DFT results

Ge (germanium) [No. 227], hafnium on a germanium site at a coherent twin boundary (CTB) on (111), charge state 0, relative to its bulk site / r²SCAN (VASP) (remark: not checked against measurements) / site energy (1.2 Å from the fault's middle, in hexagonal stacking): -0.136 eV / site energy (2.1 Å from the fault's middle, in cubic stacking): -0.081 eV / site energy (4.5 Å from the fault's middle, in cubic stacking): -0.011 eV / site energy (5.3 Å from the fault's middle, in cubic stacking): 0.005 eV
SiC (carborundum) [No. 186], substitutional S on the Si site at the (4,1) stacking fault on the (0001) plane, polytype: 4H, Zhdanov order: towards the Si face, charge: 0, reference: same defect at the cubic site in bulk / PBEsol on rescaled r²SCAN geometries (VASP) (remark: not checked against measurements; a lower structure may be missing) / site energy (0.3 Å from the fault's middle towards the cation face, in cubic stacking): -0.126 eV / site energy (2.2 Å from the fault's middle towards the anion face, in cubic stacking): -0.084 eV
Al (aluminium) [No. 225], gold on an aluminum site at a coherent twin boundary (CTB) on (111), bulk site taken as the zero of energy / PBEsol on rescaled r²SCAN geometries (VASP) (remark: not checked against measurements) / site energy (0.0 Å from the fault's middle, in hexagonal stacking): -0.018 eV / site energy (2.3 Å from the fault's middle, in cubic stacking): 0.059 eV
GaAs [F-43m], O on As's site at the extrinsic stacking fault on (111), charge +1, relative to its site in the bulk on the polar fault's lower-energy side / r²SCAN (VASP) (remark: not checked against measurements; uncertain by about 0.005 eV from the potential step across the fault) / site energy (1.2 Å from the fault's middle towards the cation face, in cubic stacking): 0.021 eV / site energy (2.0 Å from the fault's middle towards the anion face, in hexagonal stacking): -0.049 eV / site energy (4.5 Å from the fault's middle towards the cation face, in hexagonal stacking): -0.048 eV / site energy (5.3 Å from the fault's middle towards the anion face, in cubic stacking): 0.011 eV / site energy (8.6 Å from the fault's middle towards the anion face, in cubic stacking): 0.002 eV